Calculated properties

The band of the Si-Cl stretch of Cl bonded to Si (one mode per cell) at the reacting site after the step O-H* + SiMe3Cl → O-SiMe2Cl* + CH4 on α-cristobalite SiO2(101) with 4.9 single silanols per nm² (1.6 nm² cell) was studied in rev-vdW-DF2 (remark: not checked against measurements; the product may have lower forms; less sure, as it couples to atoms that were held), where its surface-normal component of the infrared intensity per cell equals 0.1 km/mol.
The band of the Si-Ge stretch of GeH3 bonded to Si (mixed with the motion of the slab's own bonds; one mode per cell) at the reacting site after the step GeH4(g) → GeH3* + H* (at the two atoms of one dimer (bare Si and bare Si)) on Si(001)-2×1 surface without adsorbates (2.4 nm² cell) was studied in rev-vdW-DF2 (remark: not checked against measurements; the product may have lower forms), where its surface-normal component of the infrared intensity per cell equals 0.1 km/mol.
Within r2SCAN+rVV10, the band of the bend of OH bonded to Ga and In (the highest in wavenumber of 3 such; one mode per cell) at the reacting site after the step O-H* + AlMe3 → O-AlMe2* + CH4 on amorphous InGaZnO4 surface with 6.9 OH groups per nm² (1.2 nm² cell) (remark: not checked against measurements; one small patch, and a learned potential made the glass; the product may have lower forms) is found to have a surface-normal component of the infrared intensity per cell of 6.1 km/mol.
The band of the C-C stretch of CH bonded to two C and Ru (the lower in wavenumber of 2 such; one mode per cell) at the reacting site after the step N-H* + RuCp2 → N-Ru(C5H5)* + CpH on β-Si3N4(0001) covered with NH2 (6.0 nm⁻²) and NH (6.0 nm⁻²) (1.5 nm² cell) was studied in rev-vdW-DF2 (remark: not checked against measurements; the product may have lower forms), where its surface-normal component of the infrared intensity per cell equals 8.8 km/mol.
Within rev-vdW-DF2, the band of the Hf-O stretch of OH bonded to Hf and Mo (mixed with the skeletal bend at Mo bonded to Cl and four O; Hf-O stretch of O bonded to Hf and Mo; one mode per cell) at the reacting site after the step O-H* + MoO2Cl2 → O-MoO2Cl* + HCl on amorphous HfO2 with 6.7 OH per nm² (1.2 nm² cell) (remark: not checked against measurements; one small patch, and a learned potential made the glass; the product may have lower forms; less sure, as it couples to atoms that were held) is found to have a surface-normal component of the infrared intensity per cell of 2.1 km/mol.
Within r2SCAN+rVV10, the band of the symmetric Ti-Cl stretch of Cl bonded to Ru and Ti (mixed with the Ti-Cl stretch of Cl bonded to two Ru and Ti; Ru-Ti stretch of Ti bonded to three Cl and Ru; one mode per cell) at the reacting site after the step TiCl4 → TiCl3* + Cl* on bare Ru(0001) (1.0 nm² cell) (remark: not checked against measurements; the product may have lower forms) is found to have a surface-normal component of the infrared intensity per cell of 5.6 km/mol.